Simulation summary

Compound	Space group	Theory	Remark	net magnetization [μ_B/atom]
bixbyite indium oxide	-	r2SCAN	-	0.0
TlTi₃N	No. 63	r2SCAN	-	0.0
CoZnF₆	No. 148	r2SCAN	-	0.0
Tl₄Ho₃	No. 148	r2SCAN	4f moments left out	0.0
ScNiSn	P-62m	r2SCAN	-	0.0
ZrRh₂Si	No. 62	r2SCAN	-	0.0
Mn₆TmGe₆	No. 191	r2SCAN	4f moments left out	0.0
Fe₃W₃C	No. 227	r2SCAN	-	1.1
BiHgLi₂	No. 216	r2SCAN+rVV10	-	0.0
Pt₄Os	No. 166	optB86b-vdW	-	0.0
Al₃Sc₇	No. 71	r2SCAN	the magnetic order is undecided	0.3
Pd₄Fe	No. 87	r2SCAN	-	0.9